Compound; Symmetry; System; Method; Remark; Result
AuTlSb; #33; relaxed using the r2SCAN functional, c the shortest axis and b the longest; r2SCAN + spin-orbit coupling; without dispersion, so weakly bound layers or chains may lie too far apart; "ρ₀λ product along a (constant mean free path approximation) 94.7 ×10⁻¹⁶ Ω m²; ρ₀λ product along b (constant mean free path approximation) 51.5 ×10⁻¹⁶ Ω m²; product of bulk resistivity and electron mean free path for current along c, with constant mean free path 83.2 ×10⁻¹⁶ Ω m²; resistivity scaling figure of merit ρλ (constant-λ approximation, from orientation-averaged σ) 71.5 ×10⁻¹⁶ Ω m²"
half-Heusler MgNiSb; #216; -; RPBE; not checked against measurements; ρ₀λ figure of merit in the constant-mean-free-path approximation 10.8 ×10⁻¹⁶ Ω m²
HfRhGe; #62; structure optimized with r2SCAN, axes chosen so that c > a > b; r2SCAN + spin-orbit coupling; -; "ρ₀λ product along a (constant mean free path approximation) 22.5 ×10⁻¹⁶ Ω m²; ρ₀λ product along b (constant mean free path approximation) 16.3 ×10⁻¹⁶ Ω m²; product of bulk resistivity and electron mean free path for current along c, with constant mean free path 14.7 ×10⁻¹⁶ Ω m²; resistivity scaling figure of merit ρλ (constant-λ approximation, from orientation-averaged σ) 17.2 ×10⁻¹⁶ Ω m²"
LiAuSn; #194; r2SCAN-optimized geometry; r²SCAN; -; "ρ₀λ product along a (constant mean free path approximation) 15.5 ×10⁻¹⁶ Ω m²; product of bulk resistivity and electron mean free path for current along c, with constant mean free path 10.3 ×10⁻¹⁶ Ω m²; resistivity scaling figure of merit ρλ (constant-λ approximation, from orientation-averaged σ) 13.3 ×10⁻¹⁶ Ω m²"
Ca4Rh3H12; #229; r2SCAN-optimized geometry; LAK; -; ρ₀λ figure of merit in the constant-mean-free-path approximation 18.9 ×10⁻¹⁶ Ω m²
LiMg2Tl; #225; r2SCAN-optimized geometry; PBEsol; the lattice has imaginary phonons at 295 K in one or more functionals; ρ₀λ figure of merit in the constant-mean-free-path approximation 19.3 ×10⁻¹⁶ Ω m²
Sr2Nb5O9; #123; r2SCAN-optimized geometry; HSE06; -; "ρ₀λ product along a (constant mean free path approximation) 22.4 ×10⁻¹⁶ Ω m²; product of bulk resistivity and electron mean free path for current along c, with constant mean free path 240 ×10⁻¹⁶ Ω m²; resistivity scaling figure of merit ρλ (constant-λ approximation, from orientation-averaged σ) 32.1 ×10⁻¹⁶ Ω m²"
La4Si4I3; #12; relaxed using the r2SCAN functional, b the shortest axis and a the longest; PBEsol; without dispersion, so weakly bound layers or chains may lie too far apart; resistivity scaling figure of merit ρλ (constant-λ approximation, from orientation-averaged σ) 72.2 ×10⁻¹⁶ Ω m²
Zr3Cu2Zn; #227; r2SCAN-optimized geometry; HSE06; -; ρ₀λ figure of merit in the constant-mean-free-path approximation 18.1 ×10⁻¹⁶ Ω m²
Y5Ni2Bi; #140; r2SCAN-optimized geometry; r²SCAN; -; "ρ₀λ product along a (constant mean free path approximation) 30.6 ×10⁻¹⁶ Ω m²; product of bulk resistivity and electron mean free path for current along c, with constant mean free path 29.5 ×10⁻¹⁶ Ω m²; resistivity scaling figure of merit ρλ (constant-λ approximation, from orientation-averaged σ) 30.2 ×10⁻¹⁶ Ω m²"
alpha-Rh2As; -; -; HSE06; not checked against measurements; ρ₀λ figure of merit in the constant-mean-free-path approximation 10.4 ×10⁻¹⁶ Ω m²
MgZn2-type ScRu2; -; r2SCAN-optimized geometry; r²SCAN; -; "ρ₀λ product along a (constant mean free path approximation) 13.8 ×10⁻¹⁶ Ω m²; product of bulk resistivity and electron mean free path for current along c, with constant mean free path 6.60 ×10⁻¹⁶ Ω m²; resistivity scaling figure of merit ρλ (constant-λ approximation, from orientation-averaged σ) 10.1 ×10⁻¹⁶ Ω m²"
CaAuBi; #216; r2SCAN-optimized geometry; r²SCAN; without dispersion, so weakly bound layers or chains may lie too far apart; ρ₀λ figure of merit in the constant-mean-free-path approximation 95.3 ×10⁻¹⁶ Ω m²
Hf2In5; #127; r2SCAN-optimized geometry; r²SCAN; -; "ρ₀λ product along a (constant mean free path approximation) 45.7 ×10⁻¹⁶ Ω m²; product of bulk resistivity and electron mean free path for current along c, with constant mean free path 10.5 ×10⁻¹⁶ Ω m²; resistivity scaling figure of merit ρλ (constant-λ approximation, from orientation-averaged σ) 21.5 ×10⁻¹⁶ Ω m²"
LuB2C2; #127; r2SCAN-optimized geometry; LAK; -; "ρ₀λ product along a (constant mean free path approximation) 15.6 ×10⁻¹⁶ Ω m²; product of bulk resistivity and electron mean free path for current along c, with constant mean free path 14.4 ×10⁻¹⁶ Ω m²; resistivity scaling figure of merit ρλ (constant-λ approximation, from orientation-averaged σ) 15.2 ×10⁻¹⁶ Ω m²"
Heusler ScCu2In; Fm-3m; r2SCAN structure; PBEsol; -; ρ₀λ figure of merit in the constant-mean-free-path approximation 13.3 ×10⁻¹⁶ Ω m²
Zr5GaSn3; #193; r2SCAN-optimized geometry; r²SCAN; -; "ρ₀λ product along a (constant mean free path approximation) 35.4 ×10⁻¹⁶ Ω m²; product of bulk resistivity and electron mean free path for current along c, with constant mean free path 12.6 ×10⁻¹⁶ Ω m²; resistivity scaling figure of merit ρλ (constant-λ approximation, from orientation-averaged σ) 22.1 ×10⁻¹⁶ Ω m²"
Pd5Ga3; #55; relaxed using the r2SCAN functional, c the shortest axis and b the longest; r²SCAN; -; "ρ₀λ product along a (constant mean free path approximation) 19.2 ×10⁻¹⁶ Ω m²; ρ₀λ product along b (constant mean free path approximation) 20.0 ×10⁻¹⁶ Ω m²; product of bulk resistivity and electron mean free path for current along c, with constant mean free path 14.6 ×10⁻¹⁶ Ω m²; resistivity scaling figure of merit ρλ (constant-λ approximation, from orientation-averaged σ) 17.6 ×10⁻¹⁶ Ω m²"
LiYCu2P2; P-3m1; r2SCAN structure; LAK; -; "ρ₀λ product along a (constant mean free path approximation) 105 ×10⁻¹⁶ Ω m²; product of bulk resistivity and electron mean free path for current along c, with constant mean free path 96.9 ×10⁻¹⁶ Ω m²; resistivity scaling figure of merit ρλ (constant-λ approximation, from orientation-averaged σ) 102 ×10⁻¹⁶ Ω m²"
BaPd2As2; #139; r2SCAN-optimized geometry; r2SCAN + spin-orbit coupling; -; "ρ₀λ product along a (constant mean free path approximation) 15.5 ×10⁻¹⁶ Ω m²; product of bulk resistivity and electron mean free path for current along c, with constant mean free path 51.9 ×10⁻¹⁶ Ω m²; resistivity scaling figure of merit ρλ (constant-λ approximation, from orientation-averaged σ) 20.3 ×10⁻¹⁶ Ω m²"
SrAu3Ge; P4/nmm; r2SCAN structure; r²SCAN; -; "ρ₀λ product along a (constant mean free path approximation) 16.1 ×10⁻¹⁶ Ω m²; product of bulk resistivity and electron mean free path for current along c, with constant mean free path 11.6 ×10⁻¹⁶ Ω m²; resistivity scaling figure of merit ρλ (constant-λ approximation, from orientation-averaged σ) 14.3 ×10⁻¹⁶ Ω m²"
NbRh; #10; structure optimized with r2SCAN, axes chosen so that c > a > b; HSE06; the lattice has imaginary phonons at 295 K in one or more functionals; resistivity scaling figure of merit ρλ (constant-λ approximation, from orientation-averaged σ) 8.05 ×10⁻¹⁶ Ω m²
pyrite-type rhodium ditelluride; -; r2SCAN-optimized geometry; r²SCAN; -; ρ₀λ figure of merit in the constant-mean-free-path approximation 14.9 ×10⁻¹⁶ Ω m²
B19 MoIr; Pmma; -; PBEsol; not checked against measurements; "ρ₀λ product along a (constant mean free path approximation) 6.23 ×10⁻¹⁶ Ω m²; ρ₀λ product along b (constant mean free path approximation) 6.08 ×10⁻¹⁶ Ω m²; product of bulk resistivity and electron mean free path for current along c, with constant mean free path 8.26 ×10⁻¹⁶ Ω m²; direction-averaged ρ₀λ product (constant mean free path approximation) 6.73 ×10⁻¹⁶ Ω m²"